First-principles data

Task: estimate the RPBE result for C-for-Si substitution at the Σ5 (310)[001] STGB of fluorite NiSi2 (one impurity atom per 0.92 nm²) (remark: not checked against measurements; the fracture surfaces are metastable; a lower, rearranged form isn't counted; the cut leaves faces that lie above the crystal's plain ones).
Answer: Rice-Wang embrittlement energy per solute atom, signed negative for embrittlers and positive for cohesion enhancers, solute at its lowest-energy site on either fracture surface -0.33 eV

Task: estimate the detailed balance with unit sticking on rev-vdW-DF2 result for C2H4 adsorbed on the Si-terminated (112) surface of tetragonal MoSi2 (remark: this method missed its lab check on binding energies).
Answer: desorption rate constant at 200 °C, log10(k/s⁻¹) 3.8, desorption rate constant at 300 °C, log10(k/s⁻¹) 6.1 and desorption rate constant at 400 °C, log10(k/s⁻¹) 7.7

Q: What does r2SCAN+rVV10//rev-vdW-DF2 give for the bond scission of adsorbed CCC(C)O that gives CCCC* and O* on ruthenium (10-11) (remark: the same calculation in rev-vdW-DF2 missed its lab check)?
A: The activation energy from the adsorbed reactant is 1.21 eV.

Task: estimate the ωB97M-V//ωB97X-D3(BJ) result for gaseous GaH2(SMe2) (name: (dimethyl sulfide)dihydridogallium) (remark: not checked against measurements).
Answer: adiabatic electron affinity (optimised anion fragmented but still loosely held together) 0.87 eV

Q: What does r2SCAN+rVV10 with HSE06 band edges give for a C_Al center in In3AlAs4 (space group No. 215) (ordered alloy) (remark: spin-orbit coupling matters here, and is left out; this method missed its lab check)?
A: The ε(+/0) − E_v is 0.97 eV and the E_c − ε(+/0) is 0.07 eV.

Q: What does DFT-r2SCAN give for AgAuCd2 (space group No. 225) (r2SCAN-relaxed structure) (remark: the lattice has imaginary phonons at 295 K in one or more functionals)?
A: The ρ₀λ product (constant mean free path approximation) is 9.63 ×10⁻¹⁶ Ω m².

Q: What does a collision-limit estimate on PBE0-D3(BJ) give for the gas-phase reaction Rh(Me-amd)3 → Rh(Me-amd)2 + Me-amd (Me-amd: N,N'-dimethylacetamidinato) (remark: not checked against measurements)?
A: The log10 of the upper limit to the high-pressure-limit rate constant (s⁻¹) at 200 °C is -4.8, the log10 of the upper limit to the high-pressure-limit rate constant (s⁻¹) at 300 °C is -0.2 and the log10 of the upper limit to the high-pressure-limit rate constant (s⁻¹) at 400 °C is 2.9.

Task: estimate the HSE06 ΔSCF on r2SCAN+rVV10 geometries result for a C atom (in C8H21HfN2O; bonded to 2 H, N and C; one of 4 alike) of the adsorbed product of the step O-Hf(NEt2)3* + H2O → O-Hf(NEt2)2(OH)* + HNEt2 (earlier: Hf(NEt2)4 binds at O-H and loses NEt2 as HNEt2) on α-cristobalite SiO2(101) with 4.9 single silanols per nm² (coverage 0.61 per nm²) (remark: its lab check passed, but had no case like this; the product may have lower forms).
Answer: binding energy E_b of the carbon 1s level with respect to the vacuum level of the surface without adsorbates (calibrated to one measured line) 290.58 eV